Calculated properties

We ran DFT-HSE06 on an unsaturated bond on a Ge atom bonded to three other Ge atoms, close to the interface of GeO2 on Ge(001) (0.9 Å into the Ge from interface 1, total charge 0, reaction: Ge-H + NH3 → Ge-NH2 + H2) (remark: one path at one site in one model; an end point may not be fully relaxed; not checked against measurements) and found that its reactant-state energy measured from the neutral passivated site and a gas-phase NH3 molecule at infinite separation is 0.70 eV and its FS energy vs. lone neutral passivated center and NH3(g) is 0.91 eV.
We ran RPBE on a Si dangling bond (backed by two Si and one Ge, a model of the Pb1 centre) near the interface of SiO2 on biaxially strained Si0.75Ge0.25(001) (in-plane lattice constant of Si) (1.0 Å into the Si0.75Ge0.25 from interface 1, total charge 0, reaction: Si-H + NH3 → Si-NH2 + H2) (remark: one path at one site in one model; the bonds that change differ from those named; an end point may not be fully relaxed; not checked against measurements) and found that its reactant-state energy measured from the neutral passivated site and a gas-phase NH3 molecule at infinite separation is 0.41 eV, its energy of the transition state with respect to a lone neutral passivated site and a free NH3 molecule is 2.35 eV and its FS energy vs. lone neutral passivated center and NH3(g) is 0.67 eV.